Calculated properties

Calculations on Ni3AgN in Pm-3m ((001)-plane biaxial strain: +3%, cell clamped out of plane) with PET-OMat-S (machine-learned potential) yield a strain energy per atom of 23.84 meV per atom and a half-trace of the in-plane stress tensor (compression negative) of 10.52 GPa.

With MACE-MPA-0 (machine-learned potential), we obtain for scheelite-type CaMoO4 (ε = +2% along [001], all other strain components zero) a strain energy per atom of 1.855 meV per atom and an applied uniaxial stress (σ > 0 for tension) of 2.106 GPa.

Calculations on CaTi2O4-type MgAl2O4 (+0.5% uniaxial strain parallel to [001]) with GGA-PBEsol yield a strain energy per atom of 0.233 meV per atom and an applied uniaxial stress (σ > 0 for tension) of 1.732 GPa.

Calculations on S in C2221 (-0.75% biaxial strain in the (001) plane) with r2SCAN+D3(BJ) yield a strain energy per atom of 0.309 meV per atom and a half-trace of the in-plane stress tensor (compression negative) of -0.176 GPa.

With rVV10, we obtain for Zr3SeS5 in R3 (under biaxial strain of +0.5% in the (0001) plane) a strain energy per atom of 0.535 meV per atom and a half-trace of the in-plane stress tensor (compression negative) of 0.720 GPa.

Calculations on GaPSSe3 in P1 ((001)-plane biaxial strain: +1.5%, cell clamped out of plane) with GGA-PBEsol yield a strain energy per atom of 1.346 meV per atom and a half-trace of the in-plane stress tensor (compression negative) of 0.560 GPa.

Calculations on Sn2PbSi in I-42d (ε = +2% along [110], all other strain components zero) with MACE-MPA-0 (machine-learned potential) yield a strain energy per atom of 1.764 meV per atom and an applied uniaxial stress (σ > 0 for tension) of 0.856 GPa.

Calculations on ordered CaS0.5Se0.5 in R-3m (ε = +1.5% along [0001], all other strain components zero) with MS-PBEl yield a strain energy per atom of 1.626 meV per atom and an applied uniaxial stress (σ > 0 for tension) of 1.372 GPa.

With rigid-ion Morse (force field), we obtain for TiSiO4 in F-43m ((001)-plane biaxial strain: +3%, cell clamped out of plane) a strain energy per atom of 24.28 meV per atom and a half-trace of the in-plane stress tensor (compression negative) of 6.107 GPa.

With BLYP, we obtain for wurtzite-derived Mg2PN3 (-0.5% uniaxial strain parallel to [001]) a strain energy per atom of 0.146 meV per atom and an applied uniaxial stress (σ > 0 for tension) of -0.722 GPa.

Calculations on ordered In0.5Ga0.5Te in P3m1 (under biaxial strain of +2.4% in the (0001) plane) with r2SCAN+D3(BJ) yield a strain energy per atom of 8.718 meV per atom and a half-trace of the in-plane stress tensor (compression negative) of 1.691 GPa.

With PET-MAD-S 1.6+D3(BJ) (machine-learned potential), we obtain for Zn4SSe3 in I-42m (-1% uniaxial strain along [001]) a strain energy per atom of 0.358 meV per atom and an applied uniaxial stress (σ > 0 for tension) of -0.524 GPa.

Calculations on LaSe2 in Immm (under biaxial strain of +2.25% in the (010) plane) with vdW-DF3-opt2 yield a strain energy per atom of 7.185 meV per atom and a half-trace of the in-plane stress tensor (compression negative) of 1.760 GPa.

Calculations on MgCd3S4 in P-43m (-1.6% biaxial strain in the (001) plane) with GGA-PBEsol yield a strain energy per atom of 1.923 meV per atom and a half-trace of the in-plane stress tensor (compression negative) of -0.808 GPa.

Calculations on AlAs (+3% uniaxial strain parallel to [110]) with GFN1-xTB (tight binding) yield a strain energy per atom of 4.179 meV per atom and an applied uniaxial stress (σ > 0 for tension) of 2.003 GPa.

Calculations on Ge2N2O in Cmc21 (+1% uniaxial strain along [010]) with r2SCAN meta-GGA yield a strain energy per atom of 0.642 meV per atom and an applied uniaxial stress (σ > 0 for tension) of 1.501 GPa.